Task: estimate the LAK + Landauer transport result for the Σ41 (338)[1-10] symmetric tilt grain boundary in bcc Mo (remark: the same calculation in r2SCAN missed its lab check).
Answer: Sharvin-corrected specific resistance 0.800 fΩ m², mean reflection coefficient for electrons 48.4 % and ballistic Landauer conductance per unit area 0.6042 ×10¹⁵ S/m²

Q: What does transition-state theory on r²SCAN+rVV10 give for bis(diethylamino)silane adsorbed on a full inhibitor layer of aniline (bound by aniline → C6H6N* + ½ H2; 2.0 per nm²), less one molecule per cell, on bare W(110) (1.48 nm² cell, gas at 10 Pa) (remark: not checked against measurements; with estimated vibrations)?
A: The lg θ_eq for molecular adsorption at 250 °C, with no reactions considered is 0.0.

Q: What does PBEsol ΔSCF on r²SCAN+rVV10 geometries give for a C atom (in CH2O2; bonded to H and 2 O, and to C of the surface) of reacted HCOOH (turned into C2H5O2 (with CH3 from the slab, on Si)) on α-cristobalite SiO2(101) with OSiMe3 and OH coverages of 2.4 and 2.4 nm⁻² (adsorbate coverage of 0.61 per nm²) (remark: not checked against measurements; one of several forms of this termination; other products may be lower)?
A: The E_B(C 1s) − E_B(C 1s of gaseous HCOOH, site bonded to H and 2 O) is -2.76 eV.

Q: What does HSE06 (partly with r²SCAN force constants) + T-matrix and Boltzmann transport give for Ge on B's site in zinc-blende BP (space group F-43m) (charge +1, no free-carrier scattering, 1e20 defects/cm³) (remark: the same calculation in r2SCAN missed its lab check on dopants that give free carriers; from a small supercell, whose images affect the defect strongly)?
A: The 200 K lattice thermal conductivity is 290 W m-1 K-1, the 400 K lattice thermal conductivity is 141 W m-1 K-1 and the 600 K lattice thermal conductivity is 99.5 W m-1 K-1.

Q: What does HSE06-D3(BJ)//r²SCAN+rVV10 give for the reaction N-H* + PCl3 → N-PCl2* + HCl on amorphous Si3N4 with 4.3 NH2 and 4.3 NH per nm² (1.16 nm² cell) (remark: not checked against measurements; its edge-sharing tetrahedra may be unusually reactive; one patch of a glass that a learned potential made; the adsorbed by-product has given its proton to another atom; the slab has a lower form)?
A: The energy change of reaction from isolated reactants to adsorbed products is -2.25 eV and the product desorption energy is 1.38 eV.

Task: estimate the r2SCAN meta-GGA result for polar orthorhombic (Pca21) Hf0.5Zr0.5O2 with Ga on 6.25% of the cation sites and compensating vacancies on 1.56% of the O sites ((001) film at +2% biaxial strain, one quasi-random Hf15Zr15Ga2O63 cell, uniform polarization reversal with oxygen crossing the cation planes, through Pbcm) (remark: not checked against measurements).
Answer: polarization reversal barrier 183.3 meV per formula unit, energy difference between the reversed and initial states at fixed dopant positions 5.3 meV per formula unit and P_sp (half the switching charge along c) 76.8 μC/cm2

Task: estimate the r²SCAN-D4//ωB97X-D3(BJ) result for the gas-phase dissociation Fe(CO)3(NMe3) → Fe(CO)2(NMe3) + CO (remark: not checked against measurements).
Answer: BDE at 0 K 1.86 eV

Task: estimate the r2SCAN meta-GGA result for a Ga atom (neighbours O at 1.89, 1.91, 1.92, 1.93 and 2.13 Å; nearest metal Zn at 2.78 Å; 4.65 Å from the defect) at an O vacancy (charge +1; the missing O was bonded to 3 Ga; nearest metals Ga at 1.8 Å, Ga at 2.0 Å, Ga at 2.3 Å, Ga at 3.2 Å and Ga at 3.7 Å) in amorphous Ga-Zn-O with Ga:Zn = 5:1 (remark: a learned potential made the glass; this form is never the stable one in HSE06).
Answer: s-projected atomic spin population (PAW sphere) 0.003 electrons, p-orbital spin population in the atom's PAW sphere 0.003 electrons and d-orbital spin population in the atom's PAW sphere 0.001 electrons

Task: estimate the transition-state theory on HSE06-D3(BJ)//r²SCAN+rVV10 result for the reaction O-H* + Ru(EtCp)2 → O-Ru(EtCp)* + EtCpH (first ligand exchange) on hydroxylated m-HfO2(-111), OH_t = 2.3 nm⁻² and OH_br = 2.3 nm⁻² (t = terminal, br = bridging) (1.31 nm² supercell) (remark: r2SCAN+rVV10 missed its lab check on barriers; the products lie above the transition state; the reference surface relaxed to a lower form).
Answer: log10 k (s⁻¹) for barrier crossing from the adsorbed state, 100 °C -15.9, log10 k (s⁻¹) for barrier crossing from the adsorbed state, 200 °C -9.9, log10 k (s⁻¹) for barrier crossing from the adsorbed state, 300 °C -5.9 and log10 k (s⁻¹) for barrier crossing from the adsorbed state, 400 °C -3.1

Task: estimate the GGA-PBEsol result for polar orthorhombic (Pca21) ZrO2 with uncompensated vacancies on 4.69% of the O sites (stress-free, Zr32O61 cell, uniform polarization reversal through the tetragonal structure) (remark: the same calculation in r2SCAN+rVV10 missed its lab check; real films switch at far lower fields).
Answer: homogeneous-switching coercive field from the path's steepest slope, forward 11.5 MV/cm and E_c (intrinsic, max. path slope, backward) 11.5 MV/cm

Task: estimate the r2SCAN meta-GGA result for an In atom (bonded to 6 O; 3.69 Å from the defect) at an O vacancy holding one H (charge -1; as H on metal; the missing O was bonded to 1 In, 1 Ga and 2 Zn; nearest metals Ga at 1.7 Å, Zn at 1.9 Å, In at 2.4 Å, Zn at 2.5 Å and Ga at 3.5 Å) in amorphous InGaZnO4 quenched at 3 K/ps (remark: such values missed their lab check, which had only other elements; a learned potential made the glass; it may ionize in a larger cell; metals trap two of the electrons, and in HSE06 such forms are almost never as stable as charge +1).
Answer: C_Q (e²qQ/h) of ¹¹⁵In -150 MHz and EFG tensor asymmetry 0.44

Q: What does ωB97X-D3(BJ) give for gaseous SbHCl2⁻ (doublet, anion of: dichlorohydridoantimony)?
A: The ω_harm (mode 1 of 6, numbered by increasing wavenumber) is 63 cm-1, the ω_harm (mode 2 of 6, numbered by increasing wavenumber) is 102 cm-1, the ω_harm (mode 3 of 6, numbered by increasing wavenumber) is 208 cm-1, the ω_harm (mode 4 of 6, numbered by increasing wavenumber) is 240 cm-1, the ω_harm (mode 5 of 6, numbered by increasing wavenumber) is 758 cm-1 and the ω_harm (mode 6 of 6, numbered by increasing wavenumber) is 2003 cm-1.

Task: estimate the r²SCAN+rVV10 result for polar orthorhombic (Pca21) ZrO2 with Ba on 3.12% of the cation sites and compensating vacancies on 1.56% of the O sites ((111)-oriented film at -3% epitaxial strain, biaxial, one Zr31BaO63 special quasirandom structure, uniform switching through the Pbcm phase, oxygen ions passing through the cation planes).
Answer: average volume per cation in the transition-state structure 32.61 Å³ and calculated VBM–CBM gap (at the transition state) 3.98 eV

Task: estimate the ωB97M-V/SMD//B3LYP-D4 with no outer waters result for [Ag(NH3)(OH)] in aqueous solution (linear complex, total spin 0).
Answer: IAO net charge q(Ag) 0.64 e, intrinsic atomic orbital charge on the ammonia ligand 0.17 e, hydroxide ligand IAO charge -0.81 e and intrinsic atomic orbital (IAO) charge of the most positive hydrogen 0.366 e

Task: estimate the r²SCAN+rVV10//rev-vdW-DF2 result for the surface reaction Ti(NH2)Cl_ads → TiCl_ads + NH2_ads at the N/Ti-terminated (100) surface of TiN (remark: the same calculation in rev-vdW-DF2 missed its lab check).
Answer: E_TS − E_IS, with the adsorbed reactant as initial state 1.97 eV

Task: estimate the rev-vdW-DF2 result for the decomposition of adsorbed MoOBr4 to adsorbed MoOBr3 and adsorbed Br on the silicon-terminated (10-11) face of hexagonal MoSi2 (remark: the surface itself rearranges).
Answer: Mo-Br bond length in the transition state (breaking bond) 3.28 Å, imaginary frequency of the transition state (magnitude, rigid slab) 52 cm-1, net atomic Bader charges summed over the adsorbate in the transition state -2.40 e and zero-point energy contribution to the forward activation barrier -0.01 eV

Task: estimate the LAK on r²SCAN geometries result for a Zn atom (bonded to 5 O at 2.01 to 2.18 Å) in amorphous mixed oxide of indium, gallium and zinc in the atomic proportions 10:1:1 (pristine, quenched model 2) (remark: such values missed their lab check; a learned potential made the glass).
Answer: ⁶⁷Zn quadrupolar coupling constant C_Q 26.3 MHz

Task: estimate the ωB97M-V without VV10//ωB97X-D3(BJ) result for gaseous SiF2(OiPr) (name: difluoro(isopropoxo)silicon).
Answer: molecular dipole moment 2.72 D

Q: What does PBE0-D3(BJ) give for gaseous Sb(SH)3?
A: The dipole moment μ is 1.59 D, the E(HOMO) is -7.17 eV, the calculated H-L gap is 5.52 eV, the zero-point vibrational energy (ZPVE) is 72.7 kJ/mol, the standard-state entropy at 298 K is 389 J/(mol K) and the wavenumber of the strongest IR-active mode in the harmonic approximation is 334 cm-1.

Task: estimate the GGA-PBEsol result for wurtzite AlN with La on 33.3% of the cation sites ((0001) film at -2% biaxial strain, one quasi-random Al32La16N48 cell, single domain) (remark: not checked against measurements).
Answer: 33 component of the piezoelectric stress tensor e 0.88 C m⁻², 31 component of the piezoelectric stress tensor e -0.92 C m⁻², 15 component of the piezoelectric stress tensor e -0.90 C m⁻² and effective piezoelectric stress coefficient e31,f of a clamped film -1.30 C m⁻²

Task: estimate the ωB97M-V/C-PCM//B3LYP-D4 result for the aqueous Si–Ge oxidation reaction between H2O2 and the Si(SiH3)2(OH)–GeH3 molecular cluster model of SiGe (microsolvated by 3 additional H2O, c(etchant) = 1 mol/L, oxidation in multiple steps) (remark: this method missed its lab check; the change with temperature is unreliable; ωB97M-V's barriers for Ge and SiGe are far above those from measured etch rates).
Answer: log10 of the per-bond transition state theory rate in s⁻¹ at 80 °C in 1 M etchant -1.9

Task: estimate the ωB97M-V/SMD//B3LYP-D4 with no outer waters result for [Ga(C6H5N3)(OH)(H2O)4]²⁺ in aqueous solution (octahedral, singlet, ligand bound by 1 ring N, protonated at ring N; ligand, in any protonation state: benzotriazole).
Answer: IAO net charge q(Ga) 1.32 e, intrinsic atomic orbital charge on the benzotriazole ligand 0.33 e, hydroxide ligand IAO charge -0.55 e, average intrinsic atomic orbital (IAO) charge per coordinated water molecule 0.22 e and intrinsic atomic orbital (IAO) charge of the most positive hydrogen 0.449 e

Q: What does PBE0-D3(BJ) on r²SCAN+rVV10 geometries give for one He atom in amorphous sp²-bonded BN (at one cell's bottleneck, in a ring of 8 B and 8 N atoms, centred 2.03 Å from the nearest atom of the undisturbed glass, closest contact He to B 2.17 Å) (remark: not checked against measurements; the glass is a bond-switching model)?
A: The activation energy of permeability (peak of the lowest-barrier path across the glass, gas-phase reference) is 0.37 eV and the diffusion activation energy E_D (maximum along the most favourable pathway through the glass, measured from the most stable site) is 0.38 eV.

Task: estimate the HISS result for a Si dangling bond (backed by three Si, a centre of the Pb family) with added H near the interface of SiO2 on Si(110) (0.8 Å into the Si from interface 2) (remark: one site in one model; a lower structure may be missing; the same calculation in HSE06 missed its lab check).
Answer: energy released on binding a free H atom, with the defect in charge state 0 both before and after 3.42 eV, binding energy referenced to a single H atom in vacuum (p-type limit with E_F at the Si VBM, positive for exothermic binding) 3.18 eV, binding energy referenced to a single H atom in vacuum (Fermi level midway between the Si VBM and CBM, positive for exothermic binding) 3.42 eV and H detachment energy to a free atom (electron chemical potential at the Si conduction band bottom, positive if bound) 3.42 eV

Task: estimate the ωB97X-V result for the transition state of the gas-phase protolysis Ni(acac)2 + HCl → Ni(acac)Cl + Hacac (triplet path; Hacac: acetylacetone (enol), acac: acetylacetonate).
Answer: imaginary frequency magnitude 658 cm-1, Hirshfeld group charge Q of the atoms originating from the first reactant 0.12 e and total spin population on the atoms of the first reactant 1.96

Q: What does LAK give for Pd3S (space group Cmcm, #63) (r2SCAN-relaxed structure, b < c < a)?
A: The ballistic conductance per unit area across the (111) plane is 0.238 ×10¹⁵ S/m².

Q: What does HSE06 on r²SCAN geometries give for an O atom (bonded to 3 In and 1 Ga; 2.70 Å from the defect) at interstitial H (charge -1; as H on metal; nearest metals In at 1.9 Å, In at 2.0 Å, Ga at 3.0 Å, In at 3.1 Å and In at 3.4 Å) in amorphous In-Ga-O with In:Ga = 3:1 (remark: such values missed their lab check; a learned potential made the glass; usually not the lowest form at this charge; includes a lasting rearrangement of the glass)?
A: The oxygen-17 quadrupolar coupling C_Q is -2.47 MHz.

Task: estimate the rev-vdW-DF2 result for CH3CH(CH3)NCH2 adsorbate on CoSi2(111), Si-terminated (remark: this method missed its lab check).
Answer: adsorption energy ΔE_ads (exothermic negative) -1.50 eV and formation energy (gas-phase references: CH4, NH3, H2) 2.67 eV

Task: estimate the r²SCAN+SOC result for Nb2PdS6 (space group C2/m, #12) (r2SCAN-relaxed structure, b < c < a) (remark: without dispersion, so weakly bound layers or chains may lie too far apart; it has a gap, or nearly one, in some functional, so may be no metal).
Answer: average Fermi velocity 3.77 ×10⁵ m/s

Task: estimate the r²SCAN on r²SCAN+rVV10 geometries result for intact adsorbed CH2 on Ir(111), with a quarter layer of O in fcc hollows (2×2) (coverage 0.98 per nm²) (remark: partly dissociated, with a bond stretched by over 18%; at best metastable, as a reacted form is lower).
Answer: Φ (with adsorbate) 5.37 eV

Task: estimate the GGA-PBEsol result for interstitial N at the metastable form of the coincidence interface of C54 TiSi2(001) with N-terminated TiN(111) (1.38 nm² per solute atom, 7:19 coincidence of surface unit cells, 4.2° in-plane rotation, strain in TiN of -3.1% and -3.6%, a-axis shortest and c-axis longest) (remark: not checked against measurements; an idealized interface, with no sites tried inside the TiN; the clean interface may be only metastable).
Answer: most negative segregation energy from an interstitial site in bulk TiSi2 (negative if segregation is favoured) -1.65 eV

Q: What does harmonic transition-state theory on r²SCAN+rVV10//rev-vdW-DF2 give for splitting of chemisorbed CH3CH2C into adsorbed CH3CHC and a hydrogen adatom on Si-terminated Mo3Si(110) (remark: the same calculation in rev-vdW-DF2 missed its lab check on barriers)?
A: The base-10 logarithm of the forward reaction rate constant in s⁻¹ at 200 °C is 8.3, the base-10 logarithm of the forward reaction rate constant in s⁻¹ at 300 °C is 9.0, the base-10 logarithm of the forward reaction rate constant in s⁻¹ at 400 °C is 9.5 and the log10(k_rev/s⁻¹) at 300 °C, per site at unit coverages is 10.5.